When tetragonal spinel CuMn2O4 is calculated with r²SCAN+U, the interband ε_2 at 3 eV is 1.9 and the interband ε_2 at 5 eV is 4.0. We ran r²SCAN on La2NiRh3As4 [P-4m2] and found that its real part of the relative permittivity at 633 nm is 1.4 and its imaginary part of the relative permittivity at 633 nm is 11. We ran r²SCAN on Er2Ni21B6 [Fm-3m] and found that its mean Bader charge on erbium atoms is 1.48 e, its mean Bader charge on nickel atoms is -0.05 e and its mean Bader charge on boron atoms is -0.31 e. We ran r²SCAN on YPtAl [P2_1/m] and found that its E_f is -1.22 eV/atom. We ran r²SCAN on ScZn11Al [C2/m] and found that its cell volume per atom is 14.9 A^3/atom. We ran r²SCAN shifted to the HSE06 gap on LiCu2AsS4 [I-42m] and found that its ordinary refractive index at 589 nm is 3.30 and its refractive index along the c axis at 589 nm is 3.74. We ran r²SCAN on Ag4BiF10 [I4/m] and found that its Ag 4d projected DOS at the Fermi level (states/eV per Ag atom) is 0.54, its Bi 6s projected DOS at the Fermi level (states/eV per Bi atom) is 0.015, its Bi 6p projected DOS at the Fermi level (states/eV per Bi atom) is 0.011 and its F 2p projected DOS at the Fermi level (states/eV per F atom) is 0.11. We ran r²SCAN on Ba2Sr5B4S13 [C2/c] and found that its Ba 5p orbital occupancy per atom is 6.0, its normalized first moment of the occupied Ba 5p projected density of states about the VBM is -11.92 eV, its B 2p orbital occupancy per atom is 2.4, its S 3p orbital occupancy per atom is 4.9 and its normalized first moment of the occupied S 3p projected density of states about the VBM is -1.85 eV. When C8H18Cu2I2N2 [P2_1/c] is calculated with r²SCAN+rVV10, the VB1–VB2 splitting is 0.00 eV. When Sr2CaTi3O9 [Pm] is calculated with r²SCAN, the Ti 3d orbital occupancy per atom is 2.0, the normalized first moment of the occupied Ti 3d projected density of states about the VBM is -3.19 eV, the O 2p orbital occupancy per atom is 5.1 and the normalized first moment of the occupied O 2p projected density of states about the VBM is -2.14 eV. When Rb2LiCuCl4 [Fddd] is calculated with r²SCAN+rVV10, the m_e*[100] is 0.42 m_e, the electron m* (∥ b) is 0.42 m_e and the effective electron mass in the c direction is 0.43 m_e. We ran HSE06 on Mn3O4F2 [P2_1/c] and found that its maximum absolute local magnetic moment on Mn (atomic-sphere integration) is 3.52 μB.